{"formula": "low-cristobalite SiO2 (101) facet terminated by single silanols at 4.9/nm²", "case": "C atom (in a molecule with no bond to the surface; bonded to H, 2 C and Hf; one of 10 alike) of intact adsorbed HfCp2Me2, areal coverage of 0.61 per square nanometer", "xc": "r2SCAN+rVV10", "C-H bond distance [Å]": 1.08, "length of the C–C bond [Å]": 1.41, "C-Hf bond distance [Å]": 2.52, "Δz above the uppermost heavy atom of the adsorbate-free surface [Å]": 1.5}
{"formula": "hydroxylated monoclinic ZrO2(-111), with 4.5 bridging OH per nm²", "case": "C atom (bonded to 3 H and C; one of 3 alike) of intact adsorbed dicobalt hexacarbonyl tert-butylacetylene, coverage 0.75 per nm²", "xc": "r2SCAN+rVV10", "remark": "at best metastable, as a reacted form is lower", "C-H bond distance [Å]": 1.09, "length of the C–C bond [Å]": 1.54, "Δz above the uppermost heavy atom of the adsorbate-free surface [Å]": 3.5}
{"formula": "bare β-Si3N4(0001)", "case": "C atom (in C11H22HfN3; bonded to 3 H and N; one of 6 alike) of reacted HfCp(NMe2)3 (split into C11H22HfN3 (on N and Si) and H (on N)), coverage 0.67 per nm²", "xc": "r2SCAN+rVV10", "remark": "the surface is metastable, as it has a lower form; other products may be lower", "C-H bond distance [Å]": 1.09, "C-N bond distance [Å]": 1.48, "Δz above the uppermost heavy atom of the adsorbate-free surface [Å]": 2.1}
{"formula": "clean Ge(100)-p(2×2) with buckled dimers", "case": "C atom (bonded to 3 H and C; one of 2 alike) of intact adsorbed AlMe2(OiPr), areal coverage of 0.78 per square nanometer", "xc": "r2SCAN+rVV10", "C-H bond distance [Å]": 1.09, "length of the C–C bond [Å]": 1.51, "Δz above the uppermost heavy atom of the adsorbate-free surface [Å]": 2.0}